Calculated properties

According to PET-OMat-S (machine-learned potential), the (100) surface of RuRh2Pt [#139] (5.7 Å film) has a surface energy of 2.51 J/m².
At the PET-OMat-S (machine-learned potential) level, the (110) surface of Fe2Pd8Sb [#12] (7.6 Å film) shows a surface energy of 1.50 J/m².
At the PBEsol level, the (100) surface of Sr2AlO4 [#139] (9.4 Å film) shows a surface energy of 1.05 J/m².
At the HSEsol level, the (100) surface of Sc4GeO8 [C2/m] (10.1 Å film) (remark: doubtful: it includes the strain energy of another functional's geometry) shows a surface energy of 1.16 J/m².
According to PET-OMat-S (machine-learned potential), the (10-10) surface of Sc6MnAs2 [#189] (12.5 Å film) has a surface energy of 0.90 J/m².
At the r2SCAN level, the (001) surface of Fe2Co3Pt4 [#12] (7.5 Å film) shows a surface energy of 2.23 J/m².
According to r2SCAN, the (001) surface of Ni3P [Cmcm] (13.1 Å film) has a surface energy of 2.13 J/m².
According to r2SCAN+SOC, the (010) surface of In5N2AsSb2 [#8] (6.0 Å film) (remark: doubtful: it includes the strain energy of another functional's geometry) has a surface energy of 0.52 J/m².